First-principles data

PET-MAD-S 1.6 (machine-learned potential) run on 4H-SiC (P6₃mc), initial space group P63mc, form 2 finished: relative energy E_rel (reference: Imm2 structure) = -674.7 meV/atom
optB86b-vdW run on wurtzite SiGe (P63mc) finished: relative energy E_rel (reference: Imm2 structure) = 27.48 meV/atom
GGA-PBEsol run on SnSi₂ (Fm3̄m) (remark: doubtful: it includes the strain energy of another functional's geometry) finished: relative energy E_rel (reference: Imm2 structure) = 577.1 meV/atom